Formula & Case & Functional & Remark & Reaction enthalpy ΔHr (298 K) [kJ/mol] \\
\hline
the gas-phase reaction HfCpCl3 + SiH(OSiH3)3 → HfHCl3 + Si(OSiH3)3(cyclo[CHCHCHCHCH]) & second reactant: a molecular model of a hydride; surface modeled: silica & r2SCAN-D4//ωB97X-D3(BJ) & not checked against measurements & 174.7 \\